Computed values

H2O/NiSi(010), clean surface, Pnma setting (b shortest), molecularly adsorbed at 0.89 per nm² by r2SCAN+rVV10 (remark: not checked against measurements; the thin slab distorts; the surface is metastable, as it has a lower form) -> Ead (negative values indicate attraction to the surface) -0.81 eV
Cl abstraction from SiCl2OC(CH3)(CHC(CH3)(O))* by the Ru/Si-terminated CsCl-type RuSi(110) surface to give SiClOC(CH3)(CHC(CH3)(O))* and Cl* by harmonic transition-state theory on RPBE//rev-vdW-DF2 (remark: the saddle has no imaginary mode on a rigid slab) -> log10(k1/s⁻¹), forward step, T = 200 °C 6.0, log10(k1/s⁻¹), forward step, T = 300 °C 7.2, log10(k1/s⁻¹), forward step, T = 400 °C 8.1, log10 of the reverse rate coefficient in s⁻¹ per surface site at 300 °C, for unit coverages of the reacting species 13.0